Computed values

Q: What does rev-vdW-DF2//r2SCAN+rVV10 give for the reaction Hf(OCH3)2* + 2 F* → Hf vacancy + HfF2(OCH3)2(g) at a top Hf atom (originally bonded to already come out onto the surface, 6.3 Å from its site, and has 6 F) on fluorine-terminated m-HfO2(-111) with a F surface density of 18.3 nm⁻² (reconstructed surface, 1.31 nm² cell) (remark: not checked against measurements; includes a rearrangement of the surface; the surface has many rebuilt forms, and lower ones may exist; the surface is metastable, as it has a lower form)?
A: The energy change on desorption of the etch product is 2.55 eV.

Task: estimate the r2SCAN+rVV10 result for methanethiol adsorbed on amorphous SiO2 surface with an OH density of 4.1 nm⁻² (slab cell with a surface area of 1.45 nm²) (remark: one patch of a glass that a learned potential made; the slab has a lower form).
Answer: closest approach of the molecule's S to any surface H atom 2.36 Å and total Bader charge of the adsorbed molecule 0.07 e

Q: What does optB88-vdW//rev-vdW-DF2 give for the 1:5 reaction of gaseous MoO2Br2 and SiH2Cl2 yielding one formula unit of solid MoSi2 plus SiBr2(g), 2 SiO(g) and 10 HCl(g) (remark: this method missed its lab check, putting depositions too far uphill)?
A: The electronic contribution to the reaction energy is 10.01 eV, the ΔG at 200 °C with each gas at 1 bar is 5.44 eV, the ΔG at 300 °C with each gas at 1 bar is 4.54 eV and the ΔG at 400 °C with each gas at 1 bar is 3.65 eV.

Q: What does scalar-relativistic LDA give for a single gas-phase pair of neutral Na and Cs atoms (lowest-energy state found, with respect to the isolated atoms) (remark: not checked against measurements; the basis may hold a barely bound electron too tightly)?
A: The energy relative to the separated atoms at R = 0.35 Å is 3006.5 eV.

Q: What does HSE06 on r2SCAN geometries give for an O atom (bonded to 1 In, 1 Ga and 1 Zn; to 2 In, 1 Ga and 1 Zn without the defect; 2.19 Å from the defect) at an O vacancy holding one H (charge +1; as H on metal; the missing O was bonded to 2 In and 1 Ga; nearest metals In at 2.1 Å, In at 2.2 Å, Ga at 2.9 Å, Zn at 3.8 Å and Zn at 4.1 Å) in reduced-density amorphous InGaZnO4 (ρ = 5.53 g cm⁻³) (remark: such values missed their lab check; a learned potential made the glass)?
A: The ¹⁷O C_Q is 4.61 MHz.

Task: estimate the scalar-relativistic CCSD(T) result for a single gas-phase pair of neutral H and Cd atoms (lowest electronic state found, classical scattering, repulsive part of the potential, vs. center-of-mass energy) (remark: not checked against measurements).
Answer: momentum transfer cross-section σ_mt at a collision energy of 100 eV 1.07 Å², momentum transfer cross-section σ_mt at a collision energy of 300 eV 0.523 Å², momentum transfer cross-section σ_mt at a collision energy of 1000 eV 0.192 Å² and momentum transfer cross-section σ_mt at a collision energy of 3000 eV 0.0614 Å²

Q: What does scalar-relativistic r2SCAN give for a single gas-phase pair of neutral Cl and Te atoms (Te → Cl (at rest), vs. E_lab, classical scattering on the repulsive part of V(r), lowest state found) (remark: not checked against measurements)?
A: The nuclear stopping power per unit atomic number density at 460 eV is 720 eV Å², the nuclear stopping power per unit atomic number density at 1380 eV is 1280 eV Å², the nuclear stopping power per unit atomic number density at 4599 eV is 2170 eV Å² and the nuclear stopping power per unit atomic number density at 13798 eV is 3130 eV Å².

Q: What does scalar-relativistic CCSD(T) give for a single gas-phase pair of neutral B and S atoms (lowest-energy state found, with respect to the isolated atoms) (remark: not checked against measurements)?
A: The energy relative to the separated atoms at R = 1.3 Å is -2.055 eV and the energy relative to the separated atoms at R = 1.4 Å is -4.265 eV.

Q: What does r2SCAN+rVV10 give for the reaction [C5H6O2]H* + Ru(EtCp)2 → [C5H6O2]Ru(EtCp)* + EtCpH (Ru(EtCp)2 = bis(ethylcyclopentadienyl)ruthenium) at a full inhibitor layer of acetylacetone (enol) (bound by Hacac → C5H7O2* + ½ H2; 2.5 per nm²), less one molecule per cell, on clean Ru(0001) surface (slab cell with a surface area of 1.57 nm²) (remark: not checked against measurements)?
A: The reaction energy with the products still adsorbed, referenced to the separated reactants is 0.42 eV and the E(separated products) − E(separated reactants) is -0.09 eV.

Task: estimate the LAK on r2SCAN geometries result for a Ga atom (bonded to 4 O; 3.02 Å from the defect) at interstitial H (charge +1; as a hydroxyl; nearest metals In at 2.5 Å, Ga at 2.5 Å, In at 2.6 Å, Ga at 3.0 Å and Ga at 3.0 Å) in a-InGaZnO (In:Ga:Zn = 1:2:1) (remark: such values missed their lab check; a learned potential made the glass; includes a lasting rearrangement of the glass).
Answer: ⁷¹Ga QCC (C_Q) 13.2 MHz

Q: What does DFT-HSE06 give for an interstitial hydrogen atom in zincblende Si0.5Ge0.5 in F-43m (ordered alloy, lowest-energy configuration for each charge state) (remark: not checked against measurements)?
A: The ΔE_f (q = +1, E_F = E_VBM) at a hydrostatic volume change ΔV/V_0 = -1.5% is 88 meV, the ΔE_f (q = +1, E_F = E_VBM) at a hydrostatic volume change ΔV/V_0 = +1.5% is -84 meV, the strain-induced change in formation energy of the defect in charge state +1 with the Fermi level at the valence band maximum, most favourable orientation, (001) biaxial strain of -2% is 245 meV, the strain-induced change in formation energy of the defect in charge state +1 with the Fermi level at the valence band maximum, most favourable orientation, (001) biaxial strain of +2% is 24 meV, the formation energy at -1% strain under [110] uniaxial stress relative to the unstrained crystal, charge state +1, energetically most favourable orientation, Fermi level at the valence band maximum is 91 meV and the formation energy at +1% strain under [110] uniaxial stress relative to the unstrained crystal, charge state +1, energetically most favourable orientation, Fermi level at the valence band maximum is -11 meV.

Task: estimate the binary-encounter-Bethe (BEB) theory on Hartree-Fock orbitals with an ωB97M-V threshold result for gaseous GeHF (name: fluorogermylene) (remark: not checked against measurements).
Answer: total ionization cross section at an incident electron energy of 10 eV 0.0111 Å², total ionization cross section at an incident electron energy of 12 eV 0.387 Å², total ionization cross section at an incident electron energy of 15 eV 0.895 Å², total ionization cross section at an incident electron energy of 20 eV 1.84 Å², total ionization cross section at an incident electron energy of 30 eV 3.29 Å² and total ionization cross section at an incident electron energy of 50 eV 4.37 Å²